With HSE06, we obtain for V_O+F near the SiO₂/relaxed Si₀.₂₅Ge₀.₇₅(001) interface (0.0 Å into the a-SiO₂ from interface 1) (remark: one site in one model; its depth differs with its charge; this method missed its lab check) a (+1/0) charge transition level above the VBM of Si₀.₂₅Ge₀.₇₅ of 0.41 eV and a (0/-1) charge transition level above the VBM of Si₀.₂₅Ge₀.₇₅ of 0.41 eV.